Relaxed structures from a DFT study of these cases:
- B on Si's site with added H near the interface of HfO2 on Si(001)
- B on Si's site near the interface of HfO2 on Si(001)

They can include metastable forms and reference structures, such as a clean host or a free molecule. Learned potentials proposed many of the starting structures, and made any amorphous part.

A periodic cell (BH5Hf39O90Si103, charge -2), relaxed in r2SCAN:
238
Lattice="10.8885 0 0 0 10.8885 0 -0.3885 -0.5417 31.6355" pbc="T T T"
O 1.302 9.348 0.158
O 1.175 4.154 0.269
Si 7.615 8.382 0.399
Si 0.142 10.489 0.412
Si 5.329 10.704 0.434
Si 2.389 3.082 0.562
Si 5.807 4.982 0.737
Si 10.854 5.196 0.662
Si 2.363 8.225 0.714
Si 7.413 3.182 0.754
Si 1.214 1.322 1.694
Si 9.3 9.488 1.703
Si 6.499 1.337 1.852
Si 9.28 4.037 1.933
Si 3.95 4.12 1.946
Si 6.668 6.803 1.914
Si 3.898 9.511 1.9
Si 1.11 6.754 1.993
Si 7.984 -0.013 3.121
Si 2.522 0.028 3.198
Si 10.696 2.611 3.156
Si 5.253 8.131 3.245
Si 10.594 8.161 3.218
Si 5.185 2.662 3.298
Si 2.56 5.452 3.292
Si 8.025 5.479 3.311
Si 1.158 4.026 4.547
Si 1.124 9.533 4.543
Si 6.636 9.526 4.545
Si 9.324 1.312 4.558
Si 6.599 4.069 4.592
Si 3.881 6.815 4.649
Si 3.84 1.33 4.658
Si 9.349 6.816 4.68
Si 5.259 -0.031 5.933
Si 10.661 -0.024 5.94
Si 7.978 2.693 5.92
Si 10.727 5.411 5.941
Si 2.488 8.177 5.937
Si 2.486 2.709 5.971
Si 5.236 5.426 5.968
Si 7.953 8.179 5.962
Si 1.123 1.343 7.309
Si 6.609 1.338 7.307
Si 3.86 4.072 7.333
Si 9.338 4.061 7.283
Si 1.17 6.783 7.325
Si 6.597 6.808 7.309
Si 3.879 9.511 7.293
Si 9.313 9.519 7.336
Si 2.516 -0.01 8.62
Si 7.98 5.44 8.613
Si 7.952 -0.012 8.69
Si 5.228 2.69 8.655
Si 10.67 2.711 8.66
Si 2.524 5.443 8.705
Si 5.22 8.145 8.657
Si 10.675 8.14 8.665
Si 3.848 1.324 10.021
Si 9.319 1.366 10.037
Si 1.142 4.058 10.044
Si 6.601 4.1 9.959
Si 9.315 6.771 10.026
Si 1.175 9.522 9.991
Si 6.559 9.506 10.041
Si 3.895 6.806 10.069
Si 10.725 0.005 11.334
Si 7.934 2.761 11.322
Si 5.179 -0.027 11.396
Si 2.509 2.68 11.389
Si 5.267 5.408 11.372
Si 10.683 5.431 11.388
Si 7.909 8.099 11.358
Si 2.526 8.198 11.38
Si 6.518 1.443 12.644
Si 9.32 9.508 12.584
Si 3.915 4.024 12.72
Si 9.278 4.087 12.736
Si 1.215 6.788 12.706
Si 1.166 1.328 12.798
Si 6.578 6.742 12.806
Si 3.838 9.525 12.851
Si 7.938 0.046 13.778
Si 10.669 8.165 13.92
Si 2.614 5.428 14.027
Si 10.644 2.73 14.06
Si 5.218 2.7 14.154
Si 7.958 5.394 14.185
Si 5.166 8.059 14.161
Si 2.522 0.051 14.271
Si 6.63 9.604 15.135
Si 9.202 1.314 15.268
Si 1.122 4.181 15.324
Si 9.436 6.804 15.372
Si 1.099 9.421 15.407
Si 6.584 4.011 15.584
Si 3.939 1.411 15.709
Si 3.878 6.638 15.655
H 2.001 3.297 16.181
Si 8.094 8.376 16.39
Si 10.326 -0.273 16.506
Si 1.955 7.605 16.626
Si 5.55 0.003 16.742
Si 0.286 5.899 16.665
Si 7.679 2.287 16.756
Si 5.127 5.096 17.112
O 9.165 9.516 17.183
O 6.653 1.101 17.347
B 3.377 2.684 17.279
O 7.015 7.646 17.338
O 4.113 3.824 17.694
H 8.388 2.85 17.936
O 10.635 0.428 17.984
H 2.139 8.034 18.035
O 5.036 9.892 17.984
O -0.029 5.398 18.18
O 2.586 2.237 18.316
O 5.74 5.706 18.52
Hf 5.998 7.993 19.006
Hf 9.267 10.227 19.261
Hf 1.06 1.394 19.397
O 7.736 8.994 19.418
O 1.717 10.296 19.532
O 3.932 7.88 19.574
Hf 3.717 9.989 19.697
O -0.241 2.839 19.755
O 8.135 0.888 19.875
Hf 10.163 4.854 19.934
O 8.626 6.153 19.857
O 4.381 1.041 19.998
O 6.016 2.998 20.057
Hf 3.98 3.156 20.165
O 10.138 8.752 20.293
Hf 6.858 4.946 20.418
O 2.516 4.552 20.472
O 8.55 3.767 20.617
O 5.509 9.703 20.645
O 10.545 0.388 20.742
O 6.548 7.108 20.712
Hf 6.305 0.863 20.789
O 4.848 5.059 21.046
O 2.112 1.961 21.05
Hf 3.369 6.611 21.123
Hf 8.406 7.842 21.144
Hf 9.262 2.009 21.347
O 0.381 5.279 21.53
Hf 0.888 9.592 21.464
O 1.548 7.651 21.57
O 2.978 10.065 21.638
O 7.617 9.943 21.907
O 7.372 1.938 22.18
O 4.057 2.896 22.236
Hf 1.705 3.803 22.262
O 4.456 7.653 22.326
O 9.172 6.36 22.421
O -0.187 2.824 22.546
O 6.937 4.951 22.477
O 5.283 0.489 22.661
Hf 3.237 0.883 22.715
O 10.209 8.745 22.843
Hf 5.713 9.118 22.761
O 3.062 5.434 22.93
Hf 0.195 6.768 22.987
Hf 5.05 4.531 23.202
O 7.434 7.969 23.221
O 1.099 -0.246 23.26
O 9.268 0.76 23.399
O 2.072 2.258 23.674
Hf 8.645 9.758 23.708
Hf 7.865 6.016 24.007
Hf 0.243 1.484 24.082
Hf 6.818 1.493 24.083
O 0.891 5.047 24.058
O 1.673 7.733 24.341
O 6.035 3.254 24.373
O 3.34 -0.243 24.479
O 5.759 5.994 24.511
O 6.692 10.361 24.457
O 9.969 6.665 24.838
O 4.989 8.59 24.759
Hf 2.646 5.991 24.947
O 3.697 4.239 25.098
O 8.572 4.432 25.218
Hf 1.692 9.588 25.255
O 0.278 2.869 25.538
O 5.153 1.357 25.601
O 8.886 9.625 25.702
O 0.765 0.414 25.795
O 8.023 1.52 25.766
Hf 10.546 4.815 25.769
O 7.682 7.064 25.828
Hf 4.814 10.287 25.891
Hf 5.706 7.258 26.098
Hf 4.395 2.997 26.429
O 3.691 6.835 26.488
O 1.442 5.671 26.551
Hf 9.448 7.783 26.566
O 0.378 8.724 26.715
Hf 7.823 3.288 26.848
O 3.079 9.505 26.78
O 5.963 4.18 26.903
O 6.248 9.197 27.058
Hf 8.033 -0.141 27.312
Hf 0.501 1.834 27.36
O 2.529 2.697 27.36
O 9.801 3.391 27.356
O 9.918 6.003 27.512
O 4.526 0.326 27.945
O 9.843 0.504 27.86
O 7.122 1.693 28.024
Hf 2.381 6.682 28.128
O 6.149 6.727 28.115
O 8.934 8.906 28.213
O 1.457 0.231 28.553
O 7.853 4.322 28.744
O 3.707 5.282 28.674
Hf -0.049 9.731 28.706
O 4.761 2.945 28.784
Hf 3.143 9.944 28.813
Hf 5.884 4.885 28.897
Hf 10.118 4.637 29.027
O 1.652 8.474 28.996
O 0.549 2.985 29.094
O 6.955 -0.456 29.198
Hf 2.523 3.627 29.177
O 1.233 5.379 29.184
O 4.358 8.402 29.206
Hf 6.349 8.473 29.195
Hf 5.668 1.162 29.296
O 7.473 7.358 30.501
O 10.217 10.261 30.518
O 4.413 -0.061 30.623
O 2.774 2.44 30.761
O 5.371 4.871 30.805
H 7.213 2.302 30.897
O 9.783 5.132 30.91
H 2.631 7.004 31.194
O 6.052 9.008 31.566

A periodic cell (BH5Hf39O90Si103, charge -1, net moment 1 μB), relaxed in r2SCAN:
238
Lattice="10.8885 0 0 0 10.8885 0 -0.3885 -0.5417 31.6355" pbc="T T T"
O 1.308 9.321 0.155
O 1.171 4.126 0.277
Si 7.624 8.373 0.379
Si 0.149 10.464 0.39
Si 5.349 10.706 0.422
Si 2.395 3.061 0.535
Si 10.854 5.175 0.647
Si 7.427 3.164 0.735
Si 5.815 4.962 0.715
Si 2.378 8.201 0.687
Si 1.223 1.296 1.67
Si 9.312 9.466 1.689
Si 6.518 1.324 1.846
Si 9.284 4.013 1.92
Si 3.96 4.094 1.924
Si 6.679 6.782 1.891
Si 3.912 9.491 1.872
Si 1.124 6.729 1.97
Si 7.995 -0.038 3.111
Si 10.704 2.582 3.134
Si 2.532 0 3.175
Si 5.261 8.108 3.224
Si 10.609 8.136 3.201
Si 5.197 2.644 3.285
Si 2.566 5.422 3.275
Si 8.03 5.455 3.295
Si 9.335 1.286 4.541
Si 1.163 3.991 4.526
Si 1.137 9.507 4.522
Si 6.644 9.497 4.528
Si 3.852 1.301 4.632
Si 6.606 4.048 4.578
Si 3.891 6.789 4.624
Si 9.362 6.787 4.657
Si 5.267 -0.063 5.923
Si 10.675 -0.056 5.929
Si 7.982 2.668 5.909
Si 10.734 5.374 5.929
Si 2.498 8.151 5.925
Si 2.491 2.675 5.957
Si 5.243 5.398 5.958
Si 7.962 8.148 5.951
Si 1.136 1.307 7.303
Si 6.616 1.31 7.293
Si 3.863 4.038 7.313
Si 9.342 4.029 7.275
Si 1.181 6.748 7.304
Si 6.606 6.776 7.3
Si 3.887 9.482 7.285
Si 9.326 9.485 7.322
Si 2.519 -0.054 8.637
Si 5.227 2.66 8.647
Si 7.978 5.399 8.621
Si 7.966 -0.042 8.688
Si 10.684 2.682 8.661
Si 2.535 5.411 8.702
Si 5.229 8.116 8.661
Si 10.684 8.095 8.657
Si 3.853 1.3 10.022
Si 9.335 1.334 10.036
Si 1.156 4.031 10.043
Si 6.592 4.058 9.963
Si 9.326 6.727 10.023
Si 1.188 9.446 9.997
Si 6.575 9.475 10.038
Si 3.913 6.767 10.074
Si 10.742 -0.05 11.332
Si 7.942 2.731 11.331
Si 5.19 -0.058 11.403
Si 2.525 2.675 11.407
Si 5.276 5.372 11.404
Si 10.695 5.395 11.411
Si 2.539 8.132 11.422
Si 7.923 8.061 11.367
Si 9.336 9.461 12.592
Si 6.528 1.414 12.656
Si 9.278 4.055 12.741
Si 1.19 1.274 12.762
Si 3.914 4.013 12.772
Si 1.219 6.72 12.771
Si 6.608 6.71 12.83
Si 3.853 9.494 12.858
Si 7.918 -0.024 13.792
Si 10.547 2.551 13.946
Si 10.688 8.138 13.975
Si 5.224 2.669 14.196
Si 2.631 5.375 14.168
Si 8 5.366 14.238
Si 5.2 8.048 14.181
Si 2.571 0.06 14.274
Si 6.649 9.56 15.179
Si 9.161 1.246 15.265
H 0.669 3.178 15.308
Si 9.525 6.729 15.448
Si 1.132 9.452 15.406
Si 6.583 4.011 15.621
Si 3.92 6.686 15.691
Si 3.874 1.467 15.763
Si 1.732 4.169 15.964
Si 8.14 8.326 16.439
Si 10.333 -0.284 16.535
Si 5.513 0.013 16.748
Si 2.022 7.705 16.675
Si 7.674 2.273 16.776
Si 0.443 5.921 16.814
B 3.073 3.029 17.168
Si 5.144 5.127 17.181
O 9.2 9.484 17.198
O 6.644 1.089 17.344
O 7.011 7.646 17.351
O 4.156 3.883 17.77
H 8.421 2.804 17.943
O 10.601 0.46 17.985
O 5.016 9.886 17.97
H 2.238 8.201 18.052
O 2.453 2.411 18.31
O 0.008 5.575 18.333
O 5.78 5.753 18.562
Hf 6 8.025 19.039
Hf 9.251 10.259 19.288
Hf 1.044 1.456 19.388
O 7.74 9.008 19.41
O 1.696 10.344 19.511
O 3.931 7.9 19.58
Hf 3.692 10.015 19.685
O 10.605 2.882 19.756
O 8.099 0.916 19.876
O 4.335 1.078 19.931
O 8.575 6.174 19.86
Hf 10.128 4.895 20.005
O 5.987 3.022 20.052
Hf 3.934 3.191 20.075
O 10.138 8.772 20.286
Hf 6.839 4.982 20.436
O 2.498 4.586 20.471
O 8.513 3.788 20.643
O 5.504 9.756 20.62
O 10.513 0.411 20.746
Hf 6.256 0.95 20.758
O 6.533 7.172 20.769
O 2.088 1.987 21.043
O 4.83 5.096 21.037
Hf 3.348 6.635 21.125
Hf 8.412 7.876 21.168
Hf 9.24 2.029 21.354
Hf 0.871 9.617 21.451
O 0.388 5.297 21.564
O 1.531 7.679 21.57
O 2.957 10.098 21.618
O 7.65 9.903 21.887
O 7.346 1.96 22.178
O 4.03 2.919 22.203
Hf 1.713 3.815 22.262
O 4.422 7.697 22.325
O 9.164 6.356 22.409
O -0.195 2.839 22.542
O 6.914 4.956 22.489
O 5.27 0.51 22.633
Hf 3.23 0.909 22.7
Hf 5.724 9.123 22.724
O 10.189 8.749 22.832
O 3.053 5.459 22.928
Hf 0.187 6.789 22.995
Hf 5.022 4.533 23.186
O 1.072 -0.243 23.261
O 7.437 7.975 23.254
O 9.243 0.786 23.398
O 2.064 2.265 23.675
Hf 8.64 9.774 23.71
Hf 7.848 6.022 24.004
Hf 0.23 1.499 24.072
Hf 6.806 1.505 24.077
O 0.887 5.061 24.068
O 1.657 7.746 24.343
O 5.988 3.255 24.384
O 6.684 10.373 24.421
O 3.325 -0.233 24.466
O 5.737 5.999 24.505
O 4.989 8.599 24.743
O 9.953 6.674 24.836
Hf 2.637 6.005 24.942
O 3.672 4.249 25.081
O 8.563 4.431 25.21
Hf 1.68 9.605 25.236
O 0.264 2.876 25.533
O 5.152 1.348 25.592
O 8.868 9.627 25.705
O 0.749 0.422 25.789
O 8.008 1.525 25.765
Hf 10.536 4.822 25.759
O 7.668 7.046 25.843
Hf 4.805 10.285 25.869
Hf 5.691 7.263 26.081
Hf 4.397 3.005 26.39
O 1.431 5.672 26.55
O 3.679 6.844 26.49
Hf 9.426 7.785 26.562
O 0.36 8.734 26.718
Hf 7.817 3.296 26.841
O 3.072 9.506 26.766
O 5.954 4.189 26.893
O 6.246 9.209 27.045
Hf 8.023 -0.127 27.307
Hf 0.495 1.839 27.349
O 2.526 2.702 27.337
O 9.792 3.393 27.355
O 9.914 6.006 27.51
O 4.516 0.332 27.932
O 9.837 0.506 27.857
O 7.117 1.709 28.023
Hf 2.355 6.676 28.115
O 6.131 6.735 28.105
O 8.914 8.907 28.213
O 1.451 0.232 28.547
O 7.842 4.333 28.739
O 3.694 5.294 28.675
Hf -0.053 9.73 28.675
O 4.748 2.956 28.772
Hf 3.138 9.941 28.782
Hf 5.874 4.893 28.877
Hf 10.111 4.636 29.014
O 1.656 8.471 28.989
O 0.55 2.985 29.086
O 6.95 -0.442 29.192
Hf 2.526 3.625 29.15
O 1.222 5.375 29.187
O 4.388 8.447 29.233
Hf 6.37 8.483 29.165
Hf 5.652 1.17 29.274
O 7.48 7.354 30.488
O 10.216 10.239 30.508
O 4.433 -0.028 30.643
O 2.776 2.433 30.742
O 5.365 4.861 30.796
H 7.253 2.281 30.891
O 9.772 5.116 30.91
H 2.644 6.978 31.171
O 6.078 9.014 31.583

A periodic cell (BH5Hf39O90Si103, charge -1, net moment 1 μB), relaxed in r2SCAN:
238
Lattice="10.8885 0 0 0 10.8885 0 -0.3885 -0.5417 31.6355" pbc="T T T"
O 1.299 9.343 0.16
O 1.166 4.145 0.277
Si 7.614 8.38 0.397
Si 0.138 10.483 0.406
Si 5.332 10.705 0.431
Si 2.384 3.076 0.555
Si 7.413 3.178 0.748
Si 5.803 4.977 0.731
Si 10.847 5.191 0.657
Si 2.362 8.219 0.704
Si 1.209 1.316 1.688
Si 9.298 9.484 1.702
Si 6.499 1.336 1.851
Si 9.274 4.032 1.929
Si 3.946 4.114 1.94
Si 6.664 6.798 1.909
Si 3.896 9.506 1.891
Si 1.108 6.749 1.984
Si 7.98 -0.017 3.12
Si 2.519 0.021 3.192
Si 10.693 2.607 3.152
Si 5.249 8.127 3.241
Si 10.594 8.156 3.214
Si 5.183 2.661 3.295
Si 2.554 5.446 3.287
Si 8.019 5.473 3.308
Si 1.153 4.021 4.542
Si 1.121 9.528 4.537
Si 6.63 9.521 4.541
Si 3.837 1.325 4.648
Si 9.319 1.309 4.553
Si 6.593 4.066 4.59
Si 3.876 6.811 4.641
Si 9.345 6.811 4.671
Si 5.254 -0.037 5.933
Si 10.659 -0.03 5.937
Si 7.969 2.691 5.92
Si 10.721 5.405 5.94
Si 2.482 8.173 5.936
Si 2.48 2.704 5.967
Si 5.231 5.42 5.967
Si 7.948 8.174 5.96
Si 1.119 1.339 7.306
Si 6.602 1.335 7.305
Si 3.852 4.066 7.33
Si 9.33 4.057 7.281
Si 1.163 6.78 7.323
Si 6.591 6.804 7.306
Si 3.872 9.507 7.291
Si 9.308 9.514 7.332
Si 2.508 -0.015 8.624
Si 7.971 5.434 8.616
Si 7.946 -0.018 8.692
Si 5.22 2.687 8.658
Si 10.665 2.707 8.661
Si 2.515 5.437 8.706
Si 5.214 8.142 8.659
Si 10.668 8.137 8.668
Si 3.841 1.32 10.023
Si 9.313 1.363 10.035
Si 1.136 4.052 10.045
Si 6.591 4.095 9.962
Si 9.306 6.767 10.026
Si 1.167 9.516 9.993
Si 6.553 9.501 10.041
Si 3.887 6.802 10.067
Si 10.718 0.001 11.34
Si 7.925 2.756 11.325
Si 5.173 -0.035 11.402
Si 2.5 2.677 11.396
Si 5.257 5.404 11.378
Si 10.673 5.425 11.392
Si 7.899 8.094 11.365
Si 2.519 8.194 11.384
Si 6.514 1.435 12.648
Si 9.312 9.503 12.586
Si 3.903 4.024 12.726
Si 9.262 4.084 12.736
Si 1.201 6.787 12.707
Si 1.157 1.327 12.804
Si 6.564 6.74 12.812
Si 3.829 9.52 12.856
Si 7.931 0.038 13.795
Si 10.661 8.163 13.935
Si 2.599 5.423 14.043
Si 10.628 2.727 14.062
Si 5.214 2.699 14.163
Si 7.946 5.391 14.193
Si 5.153 8.056 14.174
Si 2.515 0.048 14.281
Si 6.62 9.596 15.147
Si 9.199 1.31 15.279
Si 1.096 4.175 15.327
Si 9.417 6.804 15.383
Si 1.097 9.415 15.42
Si 6.58 4.008 15.595
Si 3.934 1.408 15.713
Si 3.864 6.637 15.669
H 1.936 3.29 16.201
Si 8.08 8.372 16.414
Si 10.321 -0.278 16.525
Si 0.266 5.895 16.679
Si 1.942 7.601 16.651
Si 5.54 -0.002 16.756
Si 7.675 2.284 16.775
Si 5.122 5.091 17.129
O 9.157 9.512 17.189
B 3.387 2.669 17.301
O 6.994 7.641 17.346
O 6.648 1.095 17.35
O 4.114 3.814 17.694
O 10.628 0.424 17.995
H 8.383 2.845 17.954
O 5.021 9.889 17.986
H 2.115 8.021 18.062
O -0.034 5.386 18.187
O 2.59 2.222 18.322
O 5.73 5.701 18.531
Hf 5.991 7.985 19.033
Hf 9.263 10.222 19.279
Hf 1.059 1.388 19.417
O 7.736 8.984 19.422
O 1.711 10.287 19.535
O 3.925 7.87 19.578
Hf 3.71 9.982 19.709
O 10.644 2.831 19.759
O 8.133 0.884 19.881
Hf 10.157 4.843 19.949
O 8.62 6.142 19.857
O 4.384 1.029 20.006
O 6.019 2.992 20.059
Hf 3.987 3.145 20.195
O 10.139 8.742 20.295
Hf 6.859 4.933 20.437
O 2.517 4.539 20.48
O 8.551 3.759 20.637
O 5.508 9.683 20.644
O 6.548 7.097 20.728
O 10.543 0.38 20.751
Hf 6.305 0.843 20.8
O 2.114 1.95 21.062
O 4.847 5.046 21.059
Hf 3.362 6.598 21.132
Hf 8.41 7.833 21.153
Hf 9.256 1.997 21.365
O 0.382 5.271 21.535
Hf 0.885 9.579 21.473
O 1.545 7.64 21.575
O 2.973 10.054 21.644
O 7.615 9.936 21.906
O 7.362 1.927 22.19
O 4.064 2.878 22.252
Hf 1.7 3.795 22.275
O 4.451 7.643 22.33
O 9.168 6.346 22.421
O 6.936 4.934 22.491
O -0.188 2.816 22.552
O 5.278 0.466 22.667
Hf 3.232 0.867 22.73
O 10.202 8.733 22.84
Hf 5.711 9.102 22.768
O 3.059 5.425 22.935
Hf 0.19 6.759 22.993
Hf 5.047 4.522 23.218
O 7.437 7.962 23.225
O 1.095 -0.258 23.267
O 9.269 0.752 23.394
O 2.069 2.247 23.682
Hf 8.642 9.752 23.712
Hf 7.864 6.008 24.013
Hf 0.24 1.474 24.09
Hf 6.807 1.484 24.093
O 0.887 5.037 24.061
O 1.665 7.725 24.345
O 6.03 3.248 24.398
O 3.332 -0.257 24.488
O 5.757 5.989 24.514
O 6.696 10.35 24.463
O 9.964 6.656 24.84
O 4.987 8.582 24.761
Hf 2.641 5.985 24.951
O 3.692 4.234 25.099
O 8.569 4.424 25.219
Hf 1.686 9.576 25.263
O 0.274 2.86 25.543
O 5.145 1.343 25.597
O 8.893 9.617 25.704
O 0.759 0.402 25.801
O 8.023 1.512 25.764
Hf 10.541 4.804 25.77
O 7.678 7.056 25.833
Hf 4.809 10.276 25.897
Hf 5.701 7.249 26.102
Hf 4.394 2.989 26.425
O 3.685 6.829 26.491
O 1.435 5.66 26.553
Hf 9.441 7.773 26.57
O 0.376 8.71 26.729
Hf 7.817 3.283 26.845
O 3.076 9.491 26.787
O 5.956 4.179 26.905
O 6.248 9.19 27.059
Hf 8.031 -0.145 27.309
Hf 0.497 1.825 27.364
O 2.526 2.691 27.357
O 9.793 3.381 27.358
O 9.913 5.992 27.513
O 4.519 0.321 27.944
O 9.839 0.495 27.864
O 7.113 1.689 28.016
Hf 2.366 6.673 28.126
O 6.144 6.723 28.117
O 8.925 8.897 28.215
O 1.452 0.222 28.558
O 7.846 4.316 28.746
O 3.698 5.281 28.677
Hf -0.053 9.722 28.704
O 4.754 2.943 28.784
Hf 3.14 9.935 28.814
Hf 5.878 4.881 28.894
Hf 10.109 4.627 29.025
O 1.654 8.466 29.005
O 0.546 2.978 29.096
O 6.954 -0.456 29.198
Hf 2.52 3.622 29.171
O 1.224 5.372 29.187
O 4.374 8.415 29.225
Hf 6.36 8.472 29.188
Hf 5.662 1.158 29.288
O 7.475 7.355 30.505
O 10.207 10.253 30.518
O 4.415 -0.051 30.632
O 2.771 2.437 30.76
O 5.362 4.868 30.805
H 7.223 2.297 30.896
O 9.772 5.127 30.91
H 2.632 6.997 31.187
O 6.06 9.012 31.579

A periodic cell (BH5Hf39O90Si103), relaxed in r2SCAN:
238
Lattice="10.8885 0 0 0 10.8885 0 -0.3885 -0.5417 31.6355" pbc="T T T"
O 1.329 9.336 0.161
O 1.187 4.134 0.282
Si 7.638 8.379 0.38
Si 0.163 10.47 0.394
Si 5.364 10.713 0.427
Si 2.408 3.066 0.536
Si 10.868 5.181 0.649
Si 7.448 3.17 0.738
Si 5.832 4.966 0.717
Si 2.395 8.21 0.688
Si 1.237 1.304 1.674
Si 9.328 9.47 1.691
Si 6.536 1.331 1.849
Si 9.303 4.019 1.927
Si 3.977 4.098 1.925
Si 6.696 6.788 1.893
Si 3.93 9.497 1.877
Si 1.14 6.737 1.969
Si 8.013 -0.031 3.111
Si 10.726 2.591 3.143
Si 2.549 0.007 3.176
Si 5.28 8.115 3.227
Si 10.626 8.142 3.201
Si 5.215 2.651 3.286
Si 2.585 5.431 3.272
Si 8.048 5.463 3.297
Si 9.353 1.292 4.542
Si 1.189 4.003 4.531
Si 1.154 9.512 4.522
Si 6.664 9.504 4.53
Si 3.871 1.307 4.632
Si 6.624 4.054 4.578
Si 3.909 6.795 4.625
Si 9.38 6.795 4.657
Si 5.286 -0.055 5.922
Si 10.693 -0.05 5.928
Si 8 2.674 5.908
Si 10.755 5.385 5.93
Si 2.515 8.157 5.923
Si 2.519 2.684 5.961
Si 5.263 5.405 5.959
Si 7.982 8.156 5.951
Si 1.154 1.317 7.296
Si 6.635 1.317 7.294
Si 3.893 4.045 7.324
Si 9.362 4.037 7.269
Si 1.2 6.759 7.309
Si 6.626 6.784 7.298
Si 3.905 9.489 7.28
Si 9.346 9.492 7.323
Si 2.541 -0.038 8.627
Si 8.005 5.408 8.617
Si 7.98 -0.041 8.686
Si 5.264 2.668 8.664
Si 10.701 2.688 8.655
Si 2.554 5.417 8.703
Si 5.246 8.123 8.656
Si 10.704 8.109 8.665
Si 3.874 1.304 10.019
Si 9.351 1.339 10.027
Si 1.171 4.033 10.039
Si 6.642 4.069 9.98
Si 9.342 6.738 10.025
Si 1.21 9.473 9.993
Si 6.588 9.478 10.036
Si 3.929 6.775 10.067
Si 10.745 -0.042 11.333
Si 5.205 -0.057 11.4
Si 2.541 2.677 11.401
Si 7.978 2.721 11.356
Si 5.299 5.382 11.397
Si 10.717 5.401 11.408
Si 7.932 8.064 11.367
Si 2.558 8.152 11.406
Si 9.342 9.466 12.59
Si 6.534 1.416 12.657
Si 1.224 6.757 12.745
Si 1.228 1.264 12.774
Si 3.939 4.014 12.752
Si 9.312 4.08 12.78
Si 6.616 6.714 12.831
Si 3.87 9.493 12.854
Si 7.922 -0.022 13.789
Si 10.57 2.523 14.001
Si 10.685 8.142 13.975
Si 2.644 5.405 14.102
Si 5.226 2.667 14.193
Si 5.207 8.053 14.181
Si 2.578 0.031 14.286
Si 7.982 5.363 14.252
H 0.573 3.18 15.206
Si 6.647 9.574 15.195
Si 9.15 1.23 15.308
Si 9.49 6.747 15.434
Si 1.127 9.433 15.421
Si 6.566 4.004 15.63
Si 3.873 1.456 15.749
Si 3.913 6.683 15.688
Si 1.704 4.207 15.859
Si 8.114 8.324 16.459
Si 10.327 10.576 16.56
Si 2.002 7.669 16.684
Si 5.499 0.016 16.761
Si 7.657 2.279 16.804
Si 0.379 5.912 16.783
B 3.036 2.964 17.125
Si 5.102 5.109 17.172
O 9.193 9.461 17.21
O 6.98 7.624 17.345
O 6.629 1.092 17.355
O 4.066 3.883 17.707
O 10.578 0.445 17.997
H 8.413 2.806 17.965
O 4.992 9.881 17.96
H 2.205 8.134 18.073
O 2.384 2.372 18.237
O -0.02 5.503 18.287
O 5.727 5.729 18.552
Hf 5.977 8.017 19.047
Hf 9.232 10.251 19.31
Hf 1.03 1.446 19.399
O 7.722 8.996 19.399
O 1.68 10.33 19.509
O 3.913 7.899 19.575
Hf 3.677 10.017 19.693
O 10.584 2.867 19.755
O 8.564 6.16 19.847
O 8.084 0.915 19.875
O 4.326 1.079 19.908
O 5.978 3.02 20.036
Hf 10.111 4.879 20.002
Hf 3.929 3.193 20.119
O 10.121 8.759 20.296
Hf 6.829 4.968 20.443
O 2.486 4.585 20.467
O 5.496 9.749 20.611
O 8.505 3.781 20.655
O 10.5 0.402 20.754
Hf 6.242 0.94 20.759
O 6.518 7.151 20.756
O 2.088 1.993 21.034
O 4.818 5.081 21.043
Hf 3.337 6.634 21.131
Hf 8.393 7.865 21.171
Hf 9.226 2.018 21.368
Hf 0.86 9.609 21.46
O 0.371 5.295 21.555
O 1.524 7.673 21.569
O 2.947 10.096 21.618
O 7.648 9.896 21.875
O 7.326 1.953 22.179
O 4.032 2.907 22.208
Hf 1.692 3.82 22.268
O 4.418 7.696 22.323
O 9.152 6.357 22.406
O -0.206 2.839 22.542
O 6.905 4.952 22.491
O 5.253 0.496 22.629
Hf 3.212 0.896 22.719
Hf 5.714 9.126 22.734
O 10.192 8.751 22.842
O 3.042 5.456 22.927
Hf 0.176 6.786 22.997
Hf 5.015 4.534 23.2
O 7.428 7.973 23.246
O 1.074 -0.233 23.256
O 9.236 0.785 23.39
O 2.051 2.271 23.671
Hf 8.633 9.772 23.71
Hf 7.842 6.02 24.009
Hf 0.22 1.499 24.078
Hf 6.797 1.504 24.086
O 0.877 5.059 24.063
O 1.649 7.746 24.342
O 5.978 3.254 24.391
O 6.682 10.371 24.413
O 3.316 -0.234 24.475
O 5.733 6.001 24.505
O 4.982 8.601 24.744
O 9.944 6.672 24.834
Hf 2.628 6.006 24.945
O 3.668 4.251 25.081
O 8.556 4.43 25.209
Hf 1.671 9.599 25.248
O 0.261 2.876 25.535
O 5.148 1.345 25.594
O 8.867 9.628 25.703
O 0.74 0.419 25.788
O 8.006 1.527 25.761
Hf 10.528 4.82 25.761
O 7.662 7.049 25.84
Hf 4.797 10.284 25.88
Hf 5.685 7.264 26.085
Hf 4.396 3.007 26.392
O 1.423 5.672 26.548
O 3.672 6.844 26.489
Hf 9.42 7.784 26.565
O 0.357 8.729 26.723
Hf 7.813 3.299 26.846
O 3.066 9.503 26.773
O 5.952 4.195 26.892
O 6.242 9.21 27.044
Hf 8.022 -0.124 27.308
O 2.524 2.704 27.337
Hf 0.493 1.839 27.353
O 9.789 3.394 27.356
O 9.907 6.006 27.509
O 4.509 0.332 27.936
O 9.834 0.507 27.86
O 7.112 1.711 28.019
Hf 2.346 6.676 28.116
O 6.128 6.74 28.106
O 8.908 8.908 28.213
O 1.448 0.231 28.547
O 7.838 4.335 28.741
O 3.69 5.298 28.679
Hf -0.057 9.731 28.68
O 4.746 2.96 28.767
Hf 3.135 9.94 28.791
Hf 5.869 4.897 28.877
Hf 10.106 4.637 29.016
O 1.655 8.471 28.993
O 0.547 2.985 29.089
O 6.949 -0.437 29.19
Hf 2.523 3.627 29.151
O 1.215 5.376 29.186
O 4.396 8.458 29.245
Hf 6.376 8.486 29.167
Hf 5.648 1.173 29.273
O 7.489 7.358 30.489
O 10.221 10.239 30.514
O 4.443 -0.018 30.653
O 2.784 2.435 30.741
O 5.372 4.862 30.799
H 7.276 2.286 30.896
O 9.776 5.116 30.916
H 2.662 6.988 31.171
O 6.094 9.022 31.59
